First-principles data

triclinic TaNb5C2N4 (P1), neutral N-site vacancy (site 3 of 4), cell size N_atoms = 24; GGA-PBEsol; average nearest-neighbor outward relaxation at the defect site 0.006 angstrom; max. displacement of host atoms 0.042 angstrom
YSc4N5 (C2/m), neutral Sc vacancy (site 1 of 2), 30-atom cell; GGA-PBEsol; average nearest-neighbor outward relaxation at the defect site 0.178 angstrom; max. displacement of host atoms 0.228 angstrom
orthorhombic Ga5BAs6 (Pmm2), neutral Ga-site vacancy (site 1 of 3), cell size N_atoms = 24; GGA-PBEsol; average nearest-neighbor outward relaxation at the defect site -0.289 angstrom; max. displacement of host atoms 0.537 angstrom
monoclinic MnZnS2 (Cm), neutral Zn-on-Mn antisite, cell size N_atoms = 32; GGA-PBE; average nearest-neighbor outward relaxation at the defect site -0.022 angstrom; max. displacement of host atoms 0.040 angstrom
SiO2 (P1), neutral O vacancy (site 2 of 8), 24-atom cell; GGA-PBE; average nearest-neighbor outward relaxation at the defect site -0.238 angstrom; max. displacement of host atoms 0.355 angstrom
KTaO3 (Pm-3m), neutral Ta vacancy, 40-atom cell; GGA-PBE; average nearest-neighbor outward relaxation at the defect site 0.115 angstrom; max. displacement of host atoms 0.132 angstrom
MnFe6Co (Amm2), neutral Mn vacancy, 32-atom cell; GGA-PBEsol; average nearest-neighbor outward relaxation at the defect site -0.054 angstrom; max. displacement of host atoms 0.084 angstrom
rhombohedral Sc2GaAlO6 (R3), neutral Ga-on-Al antisite, cell size N_atoms = 40; GGA-PBEsol; average nearest-neighbor outward relaxation at the defect site 0.055 angstrom; max. displacement of host atoms 0.063 angstrom
RuFeS4 (P2/m), neutral Fe-on-Ru antisite, under +1.5% of biaxial strain in the (010) plane (on the ordered crystal's own axes), 24-atom cell; GGA-PBEsol; average nearest-neighbor outward relaxation at the defect site -0.062 angstrom; max. displacement of host atoms 0.066 angstrom
monoclinic Ge2BiSb3Te8 (Pm), neutral Te-site vacancy (site 8 of 8), cell size N_atoms = 28; rev-vdW-DF2; average nearest-neighbor outward relaxation at the defect site -0.098 angstrom; max. displacement of host atoms 0.427 angstrom
tetragonal HfZr3O8 (P-4m2), neutral Hf-on-Zr antisite (site 1 of 2), cell size N_atoms = 48; GGA-PBEsol; average nearest-neighbor outward relaxation at the defect site -0.018 angstrom; max. displacement of host atoms 0.018 angstrom
monoclinic Ga2PAs (C2), neutral Ga-site vacancy (next to 2 As and 2 P), cell size N_atoms = 36; GGA-PBE; average nearest-neighbor outward relaxation at the defect site -0.154 angstrom; max. displacement of host atoms 0.254 angstrom